Simulation summary

| compound | system | method | remark | E_seg at the most favorable segregation site, relative to a substitutional site in bulk Cu (negative if bound) [eV] |
|---|---|---|---|---|
| Ti solute atom at the [1-10]-axis Σ11 symmetric tilt CSL boundary on the (332) plane of fcc Cu | one impurity atom per 1.20 nm² | RPBE | the same calculation in r2SCAN missed its lab check | -0.23 |